{"compound": "pyroxene LiGe₂VO₆", "method": "r²SCAN", "theoretical E_gap [eV]": 1.05}
{"compound": "InGeSe", "space_group": "R3̄m", "system": "start: r²SCAN", "method": "GW (G0W0 from r2SCAN)", "theoretical E_gap [eV]": 0.79}
{"compound": "MgBe₂N₂", "space_group": "P3̄m1", "method": "HSE", "theoretical E_gap [eV]": 5.40}
{"compound": "rhombohedral bismuth telluride", "space_group": "R3̄m", "measured": "band gap = 0.15 eV (300 K)", "method": "r2SCAN+rVV10", "theoretical E_gap [eV]": 0.74}
{"compound": "MoPt₄", "space_group": "I4/m", "method": "r²SCAN", "theoretical E_gap [eV]": 0.00}
{"compound": "Pb3TiO5", "space_group": "P21", "method": "DD-RSH-CAM with spin-orbit coupling", "theoretical E_gap [eV]": 3.87}
{"compound": "Sr2Au15Sn2", "space_group": "R-3m", "method": "r²SCAN", "theoretical E_gap [eV]": 0.00}
{"compound": "Cu₃TaSe₂S₂", "space_group": "Cmm2", "method": "DD-RSH-CAM with spin-orbit coupling", "theoretical E_gap [eV]": 3.08}
{"compound": "TmSbO₄", "space_group": "P1̄", "method": "HSE", "remark": "4f levels left out", "theoretical E_gap [eV]": 4.33}
{"compound": "HfSiO4", "space_group": "I41/amd", "measured": "HfSiO4 (amorphous): band gap = 6.0 eV", "method": "HSE", "theoretical E_gap [eV]": 7.27}
{"compound": "AgZn₂InS₄", "space_group": "I4̄", "measured": "Ag0.5In0.5ZnS2 (alloy): optical gap = 1.95 eV (solid solution of ZnS and AgInS2)", "method": "HSE", "theoretical E_gap [eV]": 2.11}
{"compound": "double perovskite Ba₂YSbO₆", "method": "r²SCAN", "theoretical E_gap [eV]": 4.70}